Simulation summary

We ran rev-vdW-DF2 on the reaction Cu(CF2C(O)CHC(CF3)O)(hfac)* → Cu(hfac)* + CF2C(O)CHC(CF3)O* on Al/Cu-terminated η2-CuAl(001) (axes b < c < a) (hfac: hexafluoroacetylacetonate) (remark: the barrier may be too low, as DFT didn't follow the whole path) and found that its TS Cu···C distance (bond cleavage) is 2.85 Å, its abs(ν_imag) at the TS, rigid slab is 31 cm-1, its net atomic Bader charges summed over the adsorbate in the transition state is -3.38 e and its zero-point energy correction to the forward activation energy is 0.00 eV.